CrCoF6 (P21/c, no. 14); r2SCAN+U; largest atomic magnetic moment 3.10 μ_B; magnetization 0.00 T; min(E_non-FM) − E_FM -69 meV per magnetic atom